DFT results

Task: estimate the r²SCAN result for Ho3RhO6(0001) in R-3.
Answer: surface energy 1.52 J m-2

Q: What does r²SCAN give for a neutral O vacancy in SrTeO4 (strontium tellurate) in Pbcn?
A: The ΔM_tot per vacancy is 0.00 μ_B.